When the gas-phase dissociative electron attachment e⁻ + TiCl(OMe)2 → TiCl(OMe)⁻ + OCH3 is calculated with CCSD(T)//ωB97X-D3(BJ) (remark: not checked against measurements), the 0 K thermochemical limit for the reaction is 3.90 eV.

We ran scalar-relativistic MP2 on a pair of neutral Cu and Re atoms in vacuum (head-on approach along the lowest potential curve found, at the stated c.m. energy) (remark: not checked against measurements; lacks spin-orbit coupling, which matters here; less sure, as one determinant describes the pair poorly) and found that its r_min at 10 eV is 1.581 Å and its r_min at 100 eV is 1.086 Å.

When the gas-phase dissociation Ta(NtBu)H → Ta(NtBu) + H is calculated with r2SCAN-D4//ωB97X-D3(BJ) (remark: not checked against measurements; a ground state's spin is unsure; lacks the spin-orbit correction), the energy required to break the bond at T = 0 K is 2.96 eV.

When adsorbed C2H4 on Al-terminated Al3Ti(110) is calculated with rev-vdW-DF2 (remark: this method missed its lab check on binding energies), the Gibbs free energy change on adsorption (harmonic) at 200 °C and 10 Pa is 0.73 eV, the Gibbs free energy change on adsorption (harmonic) at 300 °C and 10 Pa is 0.99 eV and the Gibbs free energy change on adsorption (harmonic) at 400 °C and 10 Pa is 1.24 eV.

We ran ωB97M-V//ωB97X-D3(BJ) on gaseous BCl3(NMe3) (name: trichloro(trimethylamine)boron) and found that its E_cation(relaxed, weakly bound fragments) − E_cation(neutral geometry) is -1.17 eV.

We ran r2SCAN+rVV10 on the reaction Si3H8(g) + H* → Si2H5* + SiH4(g) (exchange with a surface group; the molecule's Si atom gives one of its own H atoms to the leaving group, and takes the surface's) at a surface Si atom that is rebonded to a step on hydrogen-covered silicon (001)-2×1 surface containing rebonded SB steps (4.73 nm² simulation cell) and found that its formed Si-Si bond length in the final state (FS) is 2.34 Å and its interatomic distance of the newly created Si-H bond in the reaction product is 1.49 Å.

We ran r2SCAN + Boltzmann transport with a constant mean free path on orthorhombic Pd3Be in Cmcm, orthorhombic (geometry optimized at the r²SCAN level, axis convention a < c < b) (remark: this method missed its lab check) and found that its normal Hall coefficient at 295 K (low field along a, negative for n-type conduction) is -1.73 ×10⁻¹⁰ m³/C, its weak-field ordinary Hall coefficient at 295 K with the magnetic field along the b axis is -2.02 ×10⁻¹⁰ m³/C, its ordinary weak-field Hall coefficient at 295 K with the field along the c axis (negative for electron-like carriers) is -1.36 ×10⁻¹⁰ m³/C and its directionally averaged low-field Hall coefficient R_0 at T = 295 K is -1.71 ×10⁻¹⁰ m³/C.

When an Ag substitutional (AgGe) in Ge (total spin moment of 1 μB in the 0 charge state and 2 μB in the -1 charge state) is calculated with HISS (remark: the spin is unsure; such barriers missed their lab check, and real ones can be far lower), the activation barrier for capture of an electron at charge 0, Marcus model is 1.35 eV and the activation barrier for capture of a hole at charge -1, Marcus model is 0.21 eV.

When orthorhombic Y2Ru3Ge5 in Ibam, orthorhombic (DFT-r2SCAN optimised structure, c_0 < a_0 < b_0) is calculated with r2SCAN + spin-orbit coupling, the Sharvin conductance per unit area through the (001) plane is 0.111 ×10¹⁵ S/m², the Sharvin conductance per unit area through the (100) plane is 0.0751 ×10¹⁵ S/m², the Sharvin conductance per unit area through the (010) plane is 0.0457 ×10¹⁵ S/m², the Sharvin conductance per unit area through the (110) plane is 0.0677 ×10¹⁵ S/m², the Sharvin conductance per unit area through the (101) plane is 0.107 ×10¹⁵ S/m² and the Sharvin conductance per unit area through the (011) plane is 0.103 ×10¹⁵ S/m².

We ran vdW-DF2 on AlEt3 adsorbed on bare θ-TaN(0001), ending in Ta (non-dissociative adsorption, θ = 1.12 nm⁻²) (remark: the same calculation in r2SCAN+rVV10 missed its lab check; counts from the monomer, though the vapour can be largely dimers; the surface is metastable, as it has a lower form) and found that its adsorption energy, defined as E(adsorbate/surface) − E(surface) − E(free adsorbate) is -1.46 eV.

When the reaction C6H13S* → C6H12 + S* + H* at a full inhibitor layer of hexanethiol (bound by HexSH + OH* → C6H13S* + H2O; 4.2 per nm²) on amorphous HfO2 surface bearing 6.7 OH groups per nm² (1.19 nm² periodic slab model) is calculated with transition-state theory on ωB97M-V//r2SCAN+rVV10 (remark: r2SCAN+rVV10 missed its lab check on layers' densities and losses; one patch of a glass that a learned potential made; with estimated vibrations), the base-10 logarithm of the forward rate constant in s⁻¹ at 250 °C is -9.9.

We ran r2SCAN meta-GGA on a Pd interstitial (Pd_i) in alpha-Si3N4 (remark: this charge state isn't settled) and found that its Bader charge on Pd for defect charge state q = +2 is 0.77 e.

When slip by 1/3[1-100] on (0001) in hexagonal Re in P6_3/mmc, hexagonal (3% compressive strain normal to the plane, including the work done against the constant normal stress) is calculated with PBEsol on r2SCAN geometries (remark: not checked against measurements), the γ_us (normal relaxation only) is 832 mJ/m² and the γ-surface energy at the full slip vector, atoms relaxed only perpendicular to the slip plane is 242 mJ/m².

We ran PBE0-D3(BJ)//ωB97X-D3(BJ) on gaseous InCl2(OH) (name: dichloro(hydroxo)indium) (remark: not checked against measurements) and found that its ionization energy without geometry relaxation is 11.20 eV, its adiabatic ionization potential is 10.52 eV, its EA_v is 0.95 eV, its EA (adiabatic) is 2.10 eV and its vertical detachment energy (VDE) of the anion is 3.17 eV.

We ran r2SCAN + T-matrix and Boltzmann transport on a P-on-As substitution (PAs) in AlAs (1 × 10²⁰ neutral defects per cubic centimeter) (remark: this method missed its lab check) and found that its phonon thermal conductivity at 300 K with mean free paths limited to 20 nm by boundary scattering is 8.20 W m-1 K-1, its phonon thermal conductivity at 300 K with mean free paths limited to 100 nm by boundary scattering is 20.2 W m-1 K-1 and its phonon thermal conductivity at 300 K with mean free paths limited to 1000 nm by boundary scattering is 43.3 W m-1 K-1.

When CCHCH(O)CHC_ads on iridium (111) is calculated with RPBE//rev-vdW-DF2 (remark: the same calculation in rev-vdW-DF2 missed its lab check), the E_f [CH4(g)/H2O(g)/H2(g) reference] is 7.65 eV.

When gaseous GeMe3(Me-amd) (name: (N,N'-dimethylacetamidinato)trimethylgermane) is calculated with B2GP-PLYP-D3(BJ)//ωB97X-D3(BJ) (remark: not checked against measurements), the ionization energy without geometry relaxation is 7.61 eV and the adiabatic ionization potential is 7.27 eV.

When a C atom (bonded to 3 H and C) of intact adsorbed EtOH on pristine (-111) facet of m-ZrO2 (surface coverage 0.75 nm⁻²) is calculated with PBEsol ΔSCF on r2SCAN+rVV10 geometries (remark: its lab check passed, but had no case like this), the binding energy E_b of the carbon 1s level with respect to the vacuum level of the surface without adsorbates (calibrated to one measured line) is 290.35 eV.

When HF* → F* + H* on C-precovered Mo(110) (11.6 C/nm²) (periodic surface cell of 1.12 square nanometres) is calculated with r2SCAN+rVV10//rev-vdW-DF2 (remark: the same calculation in rev-vdW-DF2 missed its lab check on clean surfaces' barriers; the layer has a lower arrangement that the search missed; the surface itself rearranges; counts from the reactant's rearranged layer; the search may have missed a lower arrangement of the layer; may include a further rebuilding of the surface), the E_TS(covered) − E_TS(clean), both relative to the gas phase is 0.11 eV.

We ran HSE06 hybrid DFT on a Ti-on-Al substitution (TiAl) in AlSb and found that its d_min(Ti–Sb), q = +1 is 2.69 Å, its off-center displacement of Ti (charge state +1) is 0.10 Å, its d_min(Ti–Sb), q = 0 is 2.72 Å, its off-center displacement of Ti (charge state 0) is 0.12 Å, its d_min(Ti–Sb), q = -1 is 2.74 Å and its off-center displacement of Ti (charge state -1) is 0.04 Å.

We ran B2GP-PLYP-D3(BJ)//ωB97X-D3(BJ) on gas-phase negative ion formation via e⁻ + FeOF → FeO⁻ + F (remark: not checked against measurements; a ground state's spin is unsure) and found that its 0 K thermochemical limit for the reaction is 3.76 eV.

We ran LAK on cubic LiMg2Ga in Fm-3m, cubic (geometry optimized at the r²SCAN level) and found that its average Fermi velocity is 7.53 ×10⁵ m/s.

We ran HSE06 (relaxed in HSE06) on H_i in amorphous InGaZnO4 with a low mass density of 4.75 g/cm³ (168-atom model no. 3) (remark: a learned potential made the glass; not checked against measurements; the RPA puts such levels lower in energy) and found that its E_CBM − ε(+1/-1) for the lowest-energy site at each q (hydride only at q = -1) is -0.53 eV and its (+1/-1) charge transition level below the conduction band minimum, between the most stable site of each charge state is -0.36 eV.

We ran HSE06 on r2SCAN geometries on an O atom (bonded to 2 In and 1 Zn at 1.90 to 2.11 Å) in amorphous oxide with a metal composition of In:Ga:Zn = 1:3:6 (pristine, quenched model 3) (remark: such values missed their lab check; a learned potential made the glass) and found that its ¹⁷O NMR quadrupolar coupling parameter C_Q is 6.29 MHz.

When the gas-phase ion-pair formation e⁻ + HtBu-amd → (CH3)3CNHC(CH2)NC(CH3)3⁺ (rearranged) + H⁻ + e⁻ (parent molecule: N,N'-di-tert-butylacetamidine) is calculated with ωB97M-V//ωB97X-D3(BJ) (remark: not checked against measurements), the 0 K thermochemical limit for the reaction is 9.07 eV.

We ran r2SCAN+rVV10//rev-vdW-DF2 on C2H6 on Mo/N-terminated β-Mo2N(001) (remark: the same calculation in rev-vdW-DF2 missed its lab check) and found that its energy of adsorption (negative = exothermic) is -0.43 eV and its formation energy ΔE_f with respect to gaseous CH4 and H2 is 0.37 eV.

We ran transition-state theory on optB88-vdW//r2SCAN+rVV10 on the reaction [C6H5S]* + MoO2Cl2 → Cl* + [C6H5S]MoO2Cl at a full inhibitor layer of benzenethiol (bound by PhSH + OH* → C6H5S* + H2O; 2.7 per nm²) on amorphous Al2O3 surface bearing 7.2 OH groups per nm² (supercell area 1.11 nm², p_gas = 10 Pa) (remark: not checked against measurements; one patch of a glass that a learned potential made; the slab has a lower form; with estimated vibrations) and found that its Arrhenius desorption energy E_des of the gaseous product, T = 400 °C is 1.20 eV and its decadic logarithm of the rate constant for release of the gaseous product from the surface in s⁻¹ at 400 °C is 9.3.

We ran HSE06 hybrid DFT on a vacancy of Sn beside a vacancy of S in free-standing monolayer 1T-SnS2 (remark: such values missed their lab check) and found that its (2+/0) transition level above the valence band is 1.10 eV, its (2+/0) transition level below the conduction band is 1.42 eV and its defect level ε(+2/0) with respect to the vacuum level is -6.34 eV.

When an isolated pair of neutral Sc and Bi atoms (lowest electronic state found, relative to the separate atoms) is calculated with scalar-relativistic CCSD(T) (remark: not checked against measurements), the V(r = 0.45 Å) is 3227.4 eV, the V(r = 0.5 Å) is 2361.2 eV, the V(r = 0.6 Å) is 1334.5 eV, the V(r = 0.7 Å) is 779.5 eV, the V(r = 0.8 Å) is 477.6 eV and the V(r = 0.9 Å) is 305.9 eV.

When the aqueous cleavage of the Si-O bond of Si(OSiH3)3-OSiH3 (a cluster model of SiO2) by HF2⁻ (3 further explicit waters, etchant at 1 mol/L, associative path) is calculated with ωB97M-V/C-PCM//B3LYP-D4 (remark: this method missed its lab check), the Gibbs free energy of association of the separated reactants into the reactant complex at 25 °C is 42.1 kJ/mol, the G(TS1) − G(separated reactants) for Si–F formation at 25 °C is 59.4 kJ/mol, the Gibbs energy change from the separated reactants to the first intermediate (adduct) at 25 °C is 39.3 kJ/mol, the Gibbs energy ΔG of the 2nd intermediate (addition complex) relative to the infinitely separated reactants at 25 °C is 48.2 kJ/mol, the free energy of the third transition state (Si-O bond breaking) with respect to the isolated reactants at 25 °C is 64.4 kJ/mol and the G_rel of the product complex (25 °C, reference: infinitely separated reactants) is 21.1 kJ/mol.

When the reaction cyclo[CH2CH2CHCHCH]* → CpH* + H* on Si-terminated NiSi2(111) is calculated with RPBE//rev-vdW-DF2 (remark: the barrier may be too low, as DFT didn't follow the whole path), the activation energy from the adsorbed reactant is 1.03 eV.

When the gas-phase ion-pair formation e⁻ + GeH2Cl → GeH2⁺ (as loosely held pieces) + Cl⁻ + e⁻ is calculated with PBE0-D3(BJ)//ωB97X-D3(BJ) (remark: not checked against measurements), the 0 K thermochemical limit for the reaction is 8.42 eV.